Simulation summary

We ran transition-state theory on ωB97M-V//r²SCAN+rVV10 on pyridine adsorbed on a-SiO2 with a surface OH coverage of 4.1 per nm² (1.45 nm² of surface per supercell) (remark: not checked against measurements; one patch of a glass that a learned potential made; the slab has a lower form) and found that its Arrhenius activation energy of molecular desorption (250 °C) is 1.04 eV, its log10 of the rate constant of molecular desorption in s⁻¹ (150 °C) is 4.4, its log10 of the rate constant of molecular desorption in s⁻¹ (250 °C) is 6.7, its log10 of the rate constant of molecular desorption in s⁻¹ (350 °C) is 8.3 and its log10 of the rate constant of molecular desorption in s⁻¹ (450 °C) is 9.5.